Computed values

crystal; symmetry; theory; remark; volume per atom [Å³ per atom]
cubic Heusler Mn3Ge; No. 225; DFT (PBEsol); doubtful; 11.4
Pt4Bi7Sb; No. 146; PET-OMat-S (machine-learned potential); -; 26.2